Simulation summary

HSEsol gives B on Si's site in HfSiO4 in I41/amd (in its lowest form at each charge) (remark: not checked against measurements) a lowest eigenvalue of the elastic dipole tensor in charge state -1, with the Fermi level at the VBM (positive for lattice expansion) of -13.4 eV, an intermediate principal value of the force dipole tensor (elastic dipole, positive for dilation of the crystal) in the -1 charge state, EF at the valence band top of -8.6 eV and a maximum eigenvalue of the elastic dipole tensor Pij for q = -1 and EF = E_VBM (positive = expansive) of -8.6 eV.